When Al3P2As (11-20) in P3m1 (7.8-Å-thick slab) is calculated with HSE06@PBE, the theoretical minimum vertical band gap is 2.159 eV.

We ran DFT-r2SCAN on TaTiC2 (11-20) in R-3m (7.7-Å-thick slab) and found that its work function is 3.92 eV.

When a (10-10)-oriented film of Sn2AuPd (approximately 15 Å thick, with In on the outermost Sn sites) is calculated with DFT-PBEsol (remark: doubtful), the electronic density of states near the Fermi level (within about 0.2 eV) is 0.372 states/eV per atom.

When ZrHfCN (110) in P4/mmm (9.2-Å-thick slab) is calculated with DFT-PBEsol, the work function is 3.14 eV.

When Pb_Sb in La5Sb3 in P63/mcm (sublattice concentration 1/12) is calculated with DFT-PBE, the electronic density of states near the Fermi level (within about 0.4 eV) is 1.058 states/eV per atom.

When InAlP2 in Cm is calculated with DFT (LDA), the unit-cell edge length a is 6.902 Å, the b lattice parameter is 3.985 Å, the lattice constant c is 6.905 Å, the density is 3.779 g/cm³, the mean nearest-neighbour distance is 2.394 Å and the avg. distance from P to its 4 NNs is 2.442 Å.

We ran DFT-PBEsol on TiZrMo2O8 in C222 and found that its net spin moment is 0.28 μB/atom.

We ran WC on NaCl-type SnSe (110) (18.9-Å-thick slab) (remark: doubtful) and found that its work function is 4.21 eV. In the lab, SnSe (Pnma) shows a work function of 3.9 eV.

When Sr2HfTiO6 in I4/m is calculated with SevenNet-0 (machine-learned potential) (remark: doubtful: the cell and its end members may not have kept one structure), the mixing energy relative to SrHfO3 and SrTiO3 in the I4/mcm structure is 8.221 meV/atom.

When hcp Pd is calculated with DFT-PBEsol (remark: doubtful), the electronic density of states near the Fermi level (within about 0.4 eV) is 1.698 states/eV per atom.

When Rb2CdHgF6 in Fm-3m is calculated with RPBE, the cell volume per atom is 19.5 Å3/atom.

We ran DFT (LDA) on neutral V_Hf in a sheet of HfO2 (supercell of 36 atoms) and found that its theoretical widest band gap in the vicinity of the Fermi level is 4.420 eV and its theoretical E_gap (HOMO-LUMO) is 0.000 eV.

When the (111) face of awaruite (FeNi3) (8.1-Å-thick slab) is calculated with DFT-PBEsol, the mean nearest-neighbour distance is 2.418 Å, the vertical distance between the film's topmost and bottommost nuclei is 5.979 Å and the minimum distance between any two atoms is 2.396 Å.

When R8 Ge (10-10) (9.4 Å thick hydrogen-passivated film) is calculated with DFT-r2SCAN (remark: doubtful: it includes the strain energy of another functional's geometry), the E_surf with the bulk solid and H2 molecules as reference states is 0.286 J/m^2.

When CuNi (100) in C2/m (12.1-Å-thick slab) is calculated with vdW-DF-C09, the net spin moment is 0.14 μB/atom.

We ran DFT-PBE on a sheet of Hf3S3Te2Se in P31m (2 layers) (remark: doubtful: the gap is so narrow that the bands may be crossed or inverted) and found that its theoretical minimum vertical band gap is 0.925 eV.

We ran HSE06@PBE on Ga3PAs2 (010) in Imm2 (6.0-Å-thick slab) and found that its VBM depth below vacuum is 5.57 eV.

We ran PBE+D3(BJ) on MoWTe2Se2 in Pm and found that its harmonic mean of the directional hole effective masses is 1.428 m_e.

We ran rVV10 on Bi substituting for Pt in SnPtSe4 in P-3m1 (1 in 4) and found that its electronic density of states near the Fermi level (within about 0.4 eV) is 0.311 states/eV per atom.

When a neutral Al vacancy in zinc-blende AlAs in F-43m (32-atom cell, Al-rich) is calculated with PBE+D3(BJ) (remark: doubtful: it includes the strain energy of another functional's geometry), the ΔEf is 4.28 eV.

When Y3SbP2 in Immm is calculated with r²SCAN+rVV10, the electronic density of states near the Fermi level (within about 0.4 eV) is 0.127 states/eV per atom.

We ran DFT-PBEsol on Bi substituting for V in TiVO4 in P-421m (1 in 4) and found that its electronic density of states near the Fermi level (within about 0.4 eV) is 0.321 states/eV per atom, its spin polarisation near the Fermi level is 64.69 %, its total spin moment per cell is 2 Bohr magnetons and its largest on-site spin moment is 0.781 Bohr magnetons.

When GeSn2N4 (010) in P21/m (5.0-Å-thick slab) is calculated with vdW-DF-cx, the theoretical energy gap is 0.00 eV.

We ran SevenNet-0+D3(BJ) (machine-learned potential) on Ga2In3Y3N8 in Cm and found that its highest Γ-point phonon frequency of the simulation cell is 551.9 1/cm.

We ran DFT-HSE06 on neutral Ga_Se in a sheet of GaSe (supercell of 32 atoms) (remark: doubtful) and found that its E_vac − E_CBM is 4.21 eV.

We ran DFT-PBE on P substituting for Si (site 1 of 5) in Ge7Si5 in Cm (20% P) and found that its unit-cell edge length a is 17.00 Å, its b lattice parameter is 4.011 Å, its lattice constant c is 8.082 Å, its mean dopant–neighbour distance over the 4 closest atoms is 2.403 Å and its volume change per atom is -0.327 %.

We ran DFT (LDA) on Cl_O (2-fold site) in TiO2 in I4/mmm (dopant: Cl, 4.17%) and found that its unit-cell edge length a is 8.670 Å, its lattice constant c is 3.763 Å, its mean dopant–neighbour distance over the 2 closest atoms is 2.257 Å and its volume change per atom is 2.341 %.

We ran DFT-PBEsol on the (11-20) surface of HgZnS2 in P3m1 (7.9 Å film) and found that its mean nearest-neighbour distance is 2.331 Å, its vertical distance between the film's topmost and bottommost nuclei is 6.612 Å and its minimum distance between any two atoms is 2.246 Å.

We ran GFN1-xTB (tight binding) on Cl_S (next to 3 Mo) in MoTiS4 in P-6m2 (sublattice concentration 1/16) (remark: doubtful: it relaxed to a cell whose proportions differ from the given one's by over 8%) and found that its electronic density of states near the Fermi level (within about 0.4 eV) is 0.339 states/eV per atom.

We ran DFT (LDA) on a neutral N vacancy (next to 6 Al) in Al3GaN4 in Pm-3m (32-atom cell, from the pure elements) (remark: doubtful: it includes the strain energy of another functional's geometry) and found that its ΔEf is 6.17 eV.

When CrSi2 (110) in I4/mmm (13.1-Å-thick slab) is calculated with DFT-PBEsol (remark: doubtful), the electronic density of states near the Fermi level (within about 0.2 eV) is 0.573 states/eV per atom.

When N_O in FeRuSr2O6 in Fm-3m (dopant: N, 16.7%) is calculated with TPSS (remark: not the ground state), the electronic density of states near the Fermi level (within about 0.4 eV) is 0.408 states/eV per atom, the spin polarisation near the Fermi level is -21.78 %, the total spin moment per cell is 3.138 Bohr magnetons and the largest on-site spin moment is 2.603 Bohr magnetons.